When a C atom (in a molecule with no bond to the surface; bonded to 3 H and Si; one of 2 alike) of intact adsorbed SiMe2(NMe2)2 on silanol-terminated SiO2 (α-cristobalite, (101) face) with 4.9 single ≡Si–OH sites per nm² (coverage 0.61 per nm²) is calculated with HSE06 ΔSCF on r2SCAN+rVV10 geometries (remark: its lab check passed, but had no case like this), the binding energy Eb of the carbon 1s level with respect to the vacuum level of the surface without adsorbates (calibrated to one measured line) is 290.06 eV.
When a C atom (in C4O4W; bonded to O and W, and to 2 Ru of the surface; one of 2 alike) of the adsorbed product of the step W(CO)5* → W(CO)4* + CO* (earlier: W(CO)6 dissociates at its bond to CO) on bare Ru(0001) (coverage 0.99 per nm²) is calculated with r2SCAN ΔSCF on r2SCAN+rVV10 geometries (remark: its lab check passed, but had no case like this; the product may have lower forms), the EB(C 1s) (EF = 0, calibrated to one experimental line) is 285.00 eV.
When a C atom (bonded to 3 H and Al; one of 2 alike) of intact adsorbed AlMe2Cl on bare Mo(110) surface (coverage 0.89 per nm²) is calculated with PBEsol ΔSCF on r2SCAN+rVV10 geometries (remark: its lab check passed, but had no case like this; at best metastable, as a reacted form is lower), the EB(C 1s) (EF = 0, calibrated to one experimental line) is 283.55 eV.